DFT results

| compound | case | theory | Te-Br distance (center to ligand) [Å] | smallest Br-Te-Br angle [degrees] | largest Br-Te-Br angle [degrees] |
|---|---|---|---|---|---|
| gaseous TeBr4⁻ | doublet, anion of: tellurium tetrabromide | ωB97X-D3(BJ) | 2.625 | 88 | 162 |